Calculated properties

hafnium zirconium titanium oxide HfZrTi2O8 in C222, -1% equibiaxial strain in (100); GLLB-SC (remark: doubtful); electron effective mass: 1.04 mₑ
sodium indium oxide NaInO2 in R-3m, (0001)-plane biaxial strain: +2.4%, cell clamped out of plane; revPBE+D3; electron effective mass: 0.26 mₑ
indium gallium aluminum nitride In2GaAlN4 in Pm, uniaxially strained by +2% along [010]; GLLB-SC; electron effective mass: 0.15 mₑ
indium gallium aluminum phosphide InGaAl2P4 in R3m, uniaxially strained by +0.75% along [0001]; DFT-LDA; electron effective mass: 0.33 mₑ
hafnium zirconium oxide HfZr3O8 in Cmmm; DFT (PBEsol); electron effective mass: 0.79 mₑ
CdO8SiSnZn3 in R3m; r2SCAN+D3(BJ)-ATM; electron effective mass: 0.26 mₑ
BaO6ScSrTa in P4/nmm; PW91; electron effective mass: 0.54 mₑ
NaAuC2N2 in R-3; optB88-vdW; electron effective mass: 0.24 mₑ
Al2PAs in Cm; r2SCAN meta-GGA (remark: doubtful); electron effective mass: 0.32 mₑ
O2Si in Cc, pressure: 6 GPa; RPBE; electron effective mass: 0.77 mₑ; vs experiment: O2Si (amorphous): electron mass 0.5 m_e (film, tunnelling effective mass, thermally grown thin oxide, Fowler-Nordheim tunnelling)
Ge2PbS5Si in Cm, constrained to the PbGe2SiSe5 lattice; DFT (PBE); electron effective mass: 0.68 mₑ
SrCaHf2O6 in P4/mmm, at 3 GPa; LAK; electron effective mass: 0.51 mₑ
B4SbAs2P in P-42m; DFT (PBEsol) (remark: doubtful); electron effective mass: 0.30 mₑ
N2OSi2 in Cmc21, +3% equibiaxial strain in (100); r2SCAN meta-GGA; electron effective mass: 0.43 mₑ
lithium tantalum niobium oxide Li2TaNbO6 in R-3, (0001)-plane biaxial strain: +2%, cell clamped out of plane; DFT (PBE); electron effective mass: 0.61 mₑ
Ge3HfN8Si2 in C2; DFT (PBEsol); electron effective mass: 0.35 mₑ
Al3B3N5P in P3m1; rev-vdW-DF2; electron effective mass: 0.11 mₑ
F2OPbSn in Pmmn; DFT (PBEsol); electron effective mass: 0.47 mₑ
GeP2Sn in R3m; PBE+D3(BJ); electron effective mass: 0.32 mₑ
Bi4GeTe7 in P-3m1, +2% equibiaxial strain in (0001); DFT-LDA (remark: doubtful: the gap is so narrow that the bands may be inverted); electron effective mass: 0.11 mₑ; vs experiment: Bi4GeTe7 (P-3m1): electron mass 0.27 m_e (conductivity mass, strongly degenerate n-type, reflectivity)
cubic perovskite O3PbSn, uniaxially strained by -2% along [001]; vdW-DF-C09; electron effective mass: 0.23 mₑ
GeO8Si3 in C2/m; DFT (PBE); electron effective mass: 0.42 mₑ
Ge3Si11 in Imm2; r2SCAN+rVV10; electron effective mass: 0.28 mₑ
ScIn3O6 in R-3; WC; electron effective mass: 0.24 mₑ
aluminum antimonide AlSb; DFT (PBE) (remark: doubtful); electron effective mass: 0.31 mₑ; vs experiment: electron mass 0.3 m_e (optical)
BiO4Se2Y3 in Amm2, +0.5% equibiaxial strain in (010); revPBE; electron effective mass: 0.94 mₑ
tin carbide SnC in P63mc, (0001)-plane biaxial strain: +3%, cell clamped out of plane; r2SCAN meta-GGA; electron effective mass: 0.06 mₑ
yttrium scandium aluminum nitride YSc3Al2N6 in C2, +2% equibiaxial strain in (001); DFT (PBE); electron effective mass: 0.34 mₑ
6H-CSi, (0001)-plane biaxial strain: +1.5%, cell clamped out of plane; r2SCAN meta-GGA; electron effective mass: 0.44 mₑ; vs experiment: unstrained CSi (6H, P63mc): electron mass 0.61 m_e
O4SiSn in R-3m, pressure: 4 GPa; r2SCAN meta-GGA; electron effective mass: 0.60 mₑ
Al3AsPSb in P3m1; DFT (PBE); electron effective mass: 0.34 mₑ
Al4AsP3 in P-4m2; DFT (PBE); electron effective mass: 0.32 mₑ